a near-interface oxygen interstitial in SiO2/4H-SiC(1-100) (0.0 Å into the 4H-SiC from interface 2, bonded to 2 Si at charge +1, bonded to 2 Si at charge -2) was studied in TASK (remark: one site in one model; the defect moves or rebonds away from this site; the same calculation in HSE06 missed its lab check), where its 0/-2 trap level above the valence band edge of 4H-SiC equals 2.25 eV.
SF6 on aminated monoclinic HfO2(001) bearing 3.8 nm⁻² bridging NH2 and 3.8 nm⁻² bridging OH (coverage 0.95 per nm², intact) was studied in RPBE-D3//r²SCAN+rVV10 (remark: not checked against measurements; the surface is metastable, as it has a lower form), where its adsorption energy, negative when adsorption is favourable equals -0.24 eV.
Within HSE06 on r²SCAN geometries, an O atom (bonded to 1 In, 1 Ga and 1 Zn; 3.53 Å from the defect) at an O vacancy with one H 3.7 Å away (charge -1; as H on metal; the missing O was bonded to 1 In, 1 Ga and 1 Zn; the metals nearest to the vacant site are In at 2.2 Å, In at 2.6 Å, Ga at 3.3 Å, Zn at 3.6 Å and Ga at 3.8 Å) in amorphous In-Ga-Zn oxide (In:Ga:Zn = 2:1:1) (remark: such values missed their lab check; a learned potential made the glass; it may ionize in a larger cell; metals trap two of the electrons, and in HSE06 such forms are almost never as stable as charge +1; includes a lasting rearrangement of the glass) is found to have a C_Q(¹⁷O) of 4.51 MHz.
Within LAK on r²SCAN geometries, an In atom (bonded to 5 O at 2.09 to 2.23 Å) in amorphous In-Ga oxide (In:Ga = 3:1) (defect-free, quenched sample 6) (remark: such values missed their lab check, which had only other elements; a learned potential made the glass) is found to have a ¹¹⁵In NQCC (C_Q) of 169 MHz.
An As interstitial in cubic boron phosphide (charge -1) was studied in r²SCAN + T-matrix (remark: not checked against measurements), where its ν_res, lowest resonant scattering frequency of phonons, sharp or broad, from phase shifts equals 4.1 THz.
Within optB88-vdW//rev-vdW-DF2, SiN(CH3)2 adsorbed on Ru/Si-terminated CsCl-type RuSi(110) precovered with 14.4 Si per nm² (0.97 nm² cell) (remark: the same calculation in rev-vdW-DF2 missed its lab check on clean surfaces; the surface itself rearranges) is found to have a reaction energy of formation from gaseous CH4, NH3, SiH4 and H2 of 0.92 eV and a change in adsorption energy relative to the clean surface (positive = weaker binding) of 0.49 eV.
Within PBEsol on HSE06 geometries, Ga on Zr's site next to Ta on Zr's site in monoclinic ZrO2 in P21/c (charge +1, spin 1/2, about C1 symmetry, nucleus: O with 3 Zr at 2.04 to 2.19 Å, 2.74 Å from the atom with the most spin) (remark: a lower, rearranged state exists; the sign means little, as η is near 1) is found to have a ¹⁷O nuclear quadrupole coupling e²Qq/h of 1.17 MHz.
Randomly placed Hf atoms on Al sites in CuAl2 in I4/mcm (2.9 per 100 lattice sites, or 4% of the Al sites, atoms at rest, averaged over directions) was studied in PBEsol + Kubo-Greenwood (remark: many defects may have changed form on relaxing), where its residual electrical resistivity equals 28.2 μΩ-cm and its ρ_res/c (c = defect concentration) equals 9.9 μΩ cm per % of sites.
Within one-shot HSE06 on r²SCAN+rVV10 orbitals and geometries, a t-Hf0.5Zr0.5O2 (101) slab in vacuum (P42/nmc, 6 cation layers) (indexed on a 3.6 × 3.6 × 5.2 Å cell, Hf and Zr in alternate planes, bare, doped with 1 Ca for Hf and 1 O vacancy per 45 Å² cell, dopants in the outermost cation layer) (remark: not checked against measurements; the doped film is only metastable; the k-mesh can miss a band edge) is found to have an ionisation potential of the dopant-side surface of 7.26 eV, an ionisation energy of the far face of 7.76 eV, an electron affinity (EA) at the face closest to the dopants of 1.75 eV, an electron affinity χ on the far side of the film of 2.25 eV and a calculated bandgap (counting any surface states) of 5.50 eV.
Pd at the coincidence interface of Ru(0001) with O-terminated α-quartz SiO2(0001) (one solute atom per 0.82 nm², matched at 13:4 surface cells, rotated by 13.9°, SiO2 strained by -0.9% and -0.9%) was studied in RPBE (remark: not checked against measurements; an idealized interface, with no sites tried inside the SiO2), where its energy change on moving the solute from a substitutional site in bulk Ru to the most stable segregation site equals -0.76 eV.
Within DFT (PBEsol), the band of the Si-H stretch of SiH2 bonded to Ge and Si (2 modes per cell) at the reacting site after the step Si2H6(g) → Si2H5* + H* (at two bonded surface atoms (bare Si and bare Ge)) on H/Si(110) (H-capped everywhere but the reacting site) (1.3 nm² cell) (remark: the product may have lower forms) is found to have an avg. bond length (stretching bonds) of 1.506 Å.
Within RPBE on rescaled rev-vdW-DF2 geometries, the TiSi(210) slab with one Cu atom substituted at the Si site 0.7 Å below its Si/Ti-terminated surface (axes b < c < a) (remark: the same calculation in rev-vdW-DF2 missed its lab check on pure metals) is found to have a substitution energy of Cu for Si relative to bulk Cu and bulk Si of 1.62 eV and a segregation energy E_seg with respect to the same type of site at a depth of 5.0 Å (negative if this site is favoured) of 0.34 eV.
Within RPBE, a 2-atom Bi cluster on Mo(110), with half a layer of O in threefold hollows (2×1) (lowest form found, unreacted with the surface) (remark: the same calculation in r2SCAN+rVV10 missed its lab check) is found to have a per-atom dissociation energy of the supported cluster into isolated adatoms of -0.02 eV, a binding energy of one atom to the rest of the adsorbed cluster, relative to an isolated adatom (positive if bound) of -0.04 eV and a cohesive energy per atom of the adsorbed cluster, including its bonding to the surface, vs. free atoms (positive = bound) of 2.22 eV.
A substitutional Cu atom in diamond-cubic germanium (at the measured lattice, charge -2, spin 1/2, about Cs symmetry, nucleus: Ge with 4 Ge at 2.45 to 2.47 Å, 5.95 Å from the atom with the most spin, mean of 2 alike) was studied in hybrid DFT (HSE06) (remark: probably depends on the cell's size; sensitive to the k-mesh; the isotropic part lacks core polarization), where its ⁷³Ge principal hyperfine coupling constant of smallest magnitude equals -9.92 MHz, its ⁷³Ge A-tensor principal component (second largest in magnitude) equals -10.3 MHz and its principal component of A(⁷³Ge) with the largest absolute value equals -16.9 MHz.
Within DFT (PBEsol), the band of the rock of CH3 bonded to N (mixed with the N-C stretch of CH2 bonded to C and N; N-C stretch of CH3 bonded to N; the 2nd highest in wavenumber of 3 such; 6 modes per cell) at the reacting site after the step Hf(NEtMe)4 → Hf(NEtMe)3* + NEtMe* on clean β-Si3N4(0001) surface (1.5 nm² cell) (remark: not checked against measurements; the product may have lower forms) is found to have an out-of-plane IR intensity per cell of 5.4 km/mol.
Within DFT (PBEsol), the band of the Si-O stretch of OH bonded to Ru and Si (one mode per cell) at the reacting site before the step O-Ru(EtCp)* + N2H4 → O-Ru(NHNH2)* + EtCpH (earlier: Ru(EtCp)(dmpd) binds at O-H and loses dmpd as Hdmpd; dmpd = 2,4-dimethylpentadienyl) on α-cristobalite SiO2(101) with 4.9 single silanols per nm² (1.6 nm² cell) (remark: not checked against measurements; another conformer than in r2SCAN+rVV10) is found to have an out-of-plane IR intensity per cell of 57 km/mol.
N on O's site next to Zr on La's site in hexagonal La2O3 in P-3m1 (in its lowest form at each charge) was studied in hybrid DFT (HSE06) (remark: not checked against measurements), where its P_min (q = -2, EF at VBM), lowest principal value of the elastic dipole tensor Pij (P > 0 for expansion) equals -2.1 eV, its middle eigenvalue of the elastic dipole tensor, charge state -2, EF at the valence band maximum (positive for lattice expansion) equals 3.9 eV and its largest principal elastic dipole component, q = -2, Fermi level referenced to and set at the VBM (positive sign for lattice dilation) equals 5.9 eV.
A defect pair of a N-on-O substitution and a N-on-O substitution in cuprous oxide (Cu2O) in Pn-3m (in its lowest form at each charge) was studied in hybrid DFT (HSE06) (remark: the spin is unsure; not checked against measurements), where its charge-state transition level (+/0) referenced to the VBM equals 0.10 eV, its rate of change with pressure of ET − EV for the (+1/0) level equals -1 meV/GPa and its d[EC − ε(+1/0)]/dP equals 25 meV/GPa.
the aqueous cleavage of the Sn-O bond of Sn(OH)3-OGa(OH)2(H2O) (a cluster model of an oxide of In, Ga, Zn or Sn, such as IGZO or ITO) by water (3 further explicit waters, in pure water, hydrolysis) was studied in ωB97M-V/C-PCM//B3LYP-D4 (remark: this method missed its lab check; the change with temperature is unreliable; the metal has fewer neighbors than in many solids, so may react far more easily than its film; the metal may hold too few waters; ωB97M-V's barriers on metals are below measured ones; forms with a further bridge, which can be much lower, were left out), where its log10(k_Eyring/s⁻¹) per bond at 80 °C in pure water equals 5.1 and its log10(k_Eyring/s⁻¹) per bond at 160 °C in pure water equals 6.5.
Within DFT (PBEsol), Cl at a vacancy of Si near Si on Pd's site in palladium monosilicide (PdSi) in Pnma (remark: not checked against measurements) is found to have a formation energy relative to that of off-center Cl on Pd's site of -0.34 eV.
Within optB88-vdW on rev-vdW-DF2 geometries, an ordered monolayer of the thiol C11H22S (R-SH → RS* + ½ H2, R = undec-10-enyl) on adsorbate-free Co(0001) surface (4.76 molecules per nm², 1 per cell) (remark: this kind of calculation missed its lab check; such changes were mostly too negative; noisy by about 0.05 eV) is found to have a work function difference (coated minus uncoated) of -1.44 eV.
Within r²SCAN+rVV10, the band of the S-H stretch of SH bonded to Zn (one mode per cell) at the reacting site before the step S-H* + HfCl4 → S-HfCl3* + HCl on H2S/zb-ZnS(110) (one molecule per top-layer Zn, 1/3 dissociated into SH and H) (1.2 nm² cell) is found to have an avg. bond length (stretching bonds) of 1.345 Å and a Cartesian interatomic force constant along the bond of 24.8 eV/Å².
Within DFT (r2SCAN), polar orthorhombic (Pca21) Hf0.5Zr0.5O2 with Ba on 6.25% of the cation sites and compensating vacancies on 3.12% of the O sites ((001) film at 0% biaxial strain, one quasi-random Hf15Zr15Ba2O62 cell, single domain, axis 1 the long one and 3 along the polarization as counted from fluorite) (remark: not checked against measurements) is found to have a C11 of 329 GPa, a C22 of 325 GPa, a C33 of 340 GPa, a C23 of 106 GPa, a C13 of 96 GPa and a C12 of 117 GPa.
the breaking of the Si–N bond by two molecules of aqueous HF in a Si(NH2)F2-NHSiH3 cluster representing silicon nitride (3 further explicit waters, etchant at 1 mol/L, its parts already together, associative path) was studied in LC-ωPBE-D3(BJ)/SMD//B3LYP-D4 (remark: this method missed its lab check; in ωB97M-V/SMD it lies below a neighboring minimum, so is no barrier from that side), where its ΔG‡ of TS3 (step with 2 H transfers) with respect to the separated reactants at 25 °C equals -46.3 kJ mol⁻¹.